Calculated properties

| formula | symmetry | case | functional | remark | result |
|---|---|---|---|---|---|
| sapphire (aluminium oxide) | - | hydrogen interstitial adjacent to a substitutional zinc impurity at the aluminum site, total magnetic moment 0 μB for q = 0 and 1 μB for q = -1, metastable configuration at q = 0 | HSE06 hybrid DFT | one charge is never the lowest (negative U); such values missed their lab check | relaxation energy in charge state 0, from the equilibrium geometry of charge state -1 4.12 eV |
| beta-gallia | C2/m | vacant oxygen site adjacent to a substitutional calcium impurity at the gallium site, Ga site: 6-fold O coordination, mean distance 2.00 Å, O site: 3-fold Ga coordination, mean distance 1.87 Å, net moment 1 μB (q = 0) and 0 μB (q = -1), metastable geometry for q = 0 | HSE06 hybrid DFT | one charge is never the lowest (negative U); such values missed their lab check | relaxation energy in charge state 0, from the equilibrium geometry of charge state -1 1.30 eV; Huang–Rhys factor in charge state 0, starting from the geometry of charge state -1 46; effective harmonic phonon energy of the q = 0 potential energy curve in the 0/-1 configuration coordinate diagram 23 meV; relaxation energy in charge state -1, from the equilibrium geometry of charge state 0 1.48 eV; Huang–Rhys factor in charge state -1, starting from the geometry of charge state 0 42; effective harmonic phonon energy of the q = -1 potential energy curve in the 0/-1 configuration coordinate diagram 31 meV |
| diamond cubic Si | Fd-3m | As on Si's site next to interstitial N, net spin 1 μB at charge +1 and 0 μB at charge 0 | HISS | one charge is never the lowest (negative U); such values missed their lab check | relaxation energy in charge state +1, from the equilibrium geometry of charge state 0 0.38 eV; Huang–Rhys factor in charge state +1, starting from the geometry of charge state 0 23; effective harmonic phonon energy of the q = +1 potential energy curve in the +1/0 configuration coordinate diagram 17 meV; relaxation energy in charge state 0, from the equilibrium geometry of charge state +1 0.55 eV; Huang–Rhys factor in charge state 0, starting from the geometry of charge state +1 17; effective harmonic phonon energy of the q = 0 potential energy curve in the +1/0 configuration coordinate diagram 32 meV |
| hafnium dioxide | Pca2<sub>1</sub> | substitutional aluminum impurity at the hafnium site, N↑ − N↓ equivalent to 1 μB at q = 0 and 0 μB at q = -1 | r2SCAN meta-GGA | the same atoms are lower as another defect; from an extrapolated curve; such values missed their lab check | relaxation energy in charge state 0, from the equilibrium geometry of charge state -1 0.93 eV; Huang–Rhys factor in charge state 0, starting from the geometry of charge state -1 28 |
| monoclinic zirconium oxide | - | substitutional silver impurity at the zirconium site, N↑ − N↓ equivalent to 0 μB at q = +1 and 1 μB at q = 0 | HSE06 hybrid DFT | the same atoms are lower as another defect; the spin is unsure; one charge is never the lowest (negative U); from an extrapolated curve; such values missed their lab check | relaxation energy in charge state +1, from the equilibrium geometry of charge state 0 4.39 eV |
| 4H-SiC | P63mc | Al on Si's site next to interstitial H, on the quasi-cubic site of Si, net spin 1 μB at charge -1 and 0 μB at charge -2 | DD-r2SCAN | one charge is never the lowest (negative U); the pair isn't bound at some charges; such values missed their lab check | relaxation energy in charge state -1, from the equilibrium geometry of charge state -2 0.68 eV; Huang–Rhys factor in charge state -1, starting from the geometry of charge state -2 10; effective harmonic phonon energy of the q = -1 potential energy curve in the -1/-2 configuration coordinate diagram 64 meV; relaxation energy in charge state -2, from the equilibrium geometry of charge state -1 0.84 eV; Huang–Rhys factor in charge state -2, starting from the geometry of charge state -1 11; effective harmonic phonon energy of the q = -2 potential energy curve in the -1/-2 configuration coordinate diagram 75 meV |
| diamond (carbon) | - | substitutional gold, N↑ − N↓ equivalent to 3 μB at q = 0 and 2 μB at q = -1 | DD-r2SCAN | such values missed their lab check | relaxation energy in charge state 0, from the equilibrium geometry of charge state -1 0.20 eV; Huang–Rhys factor in charge state 0, starting from the geometry of charge state -1 6.8; effective harmonic phonon energy of the q = 0 potential energy curve in the 0/-1 configuration coordinate diagram 30 meV; relaxation energy in charge state -1, from the equilibrium geometry of charge state 0 0.16 eV; Huang–Rhys factor in charge state -1, starting from the geometry of charge state 0 5.5; effective harmonic phonon energy of the q = -1 potential energy curve in the 0/-1 configuration coordinate diagram 28 meV |
| wurtzite gallium mononitride | - | vacant nitrogen site adjacent to a substitutional manganese impurity at the gallium site, N↑ − N↓ equivalent to 4 μB at q = +3 and 3 μB at q = +2 | HSE06 hybrid DFT | such values missed their lab check | relaxation energy in charge state +3, from the equilibrium geometry of charge state +2 0.78 eV; Huang–Rhys factor in charge state +3, starting from the geometry of charge state +2 35; effective harmonic phonon energy of the q = +3 potential energy curve in the +3/+2 configuration coordinate diagram 19 meV; relaxation energy in charge state +2, from the equilibrium geometry of charge state +3 0.80 eV; Huang–Rhys factor in charge state +2, starting from the geometry of charge state +3 33; effective harmonic phonon energy of the q = +2 potential energy curve in the +3/+2 configuration coordinate diagram 21 meV |